DFT results

When Ge₂LuO₇Y in C2 is calculated with mBJ, the average electron effective mass is 0.56 m₀.